DFT (r2SCAN) run on Eu2PBr2 (P-3m1, no. 164) finished: formation energy = -1.91 eV atom⁻¹
HSE06+D3 run on Pt2SBr2 (I-4m2, no. 119) finished: formation energy = -0.41 eV atom⁻¹
DFT (PBE) run on CsICl2 (R-3m, no. 166) finished: magnetic moment per atom = 0.00 μ_B/atom
r²SCAN+rVV10 run on InCrS2 (R3m, no. 160) (remark: the magnetic order is undecided) finished: maximum on-site magnetic moment = 2.79 Bohr magnetons, magnetization = 0.45 T, Fermi-level spin polarization magnitude = 75 %, energy by which FM order is favored over the best competing order = 2.6 meV per magnetic atom